Computed values

- InGaZnO₄ in the amorphous phase, O atom (bonded to 2 In and 1 Ga; 2.79 Å from the defect) at interstitial H (charge +1; as a hydroxyl; nearest metals In at 2.3 Å, Ga at 2.4 Å, In at 2.5 Å, Ga at 2.6 Å and Ga at 2.9 Å): r2SCAN (remark: such values missed their lab check; a learned potential made the glass) ¹⁷O quadrupole coupling constant (C_Q) 6.00 MHz, electric field gradient asymmetry parameter 0.06